clean Si(001)-2×1, calculated in a cell of four dimers, reaction SiH3CH3(g) → SiH2CH3* + H* (dissociative adsorption) at the two atoms of one dimer (bare Si and bare Si), 1.18 nm² cell
functional: transition-state theory on HSE06-D3(BJ)//r2SCAN+rVV10
remark: r2SCAN+rVV10 missed its lab check on barriers
common logarithm of the rate constant in s⁻¹ for the adsorbed reactant to cross the barrier at 800 °C: 10.6
common logarithm of the rate constant in s⁻¹ for the adsorbed reactant to cross the barrier at 1000 °C: 10.9

α-cristobalite SiO2(101) surface with a single-silanol density of 4.9 nm⁻², reaction O-H* + MoOCl4 → O-MoOCl3* + HCl (first ligand exchange), 1.63 nm² slab cell
functional: transition-state theory on ωB97M-V//r2SCAN+rVV10
remark: r2SCAN+rVV10 missed its lab check on barriers; the products lie above the transition state
common logarithm of the rate constant in s⁻¹ for the adsorbed reactant to cross the barrier at 300 °C: 7.6
common logarithm of the rate constant in s⁻¹ for the adsorbed reactant to cross the barrier at 400 °C: 8.4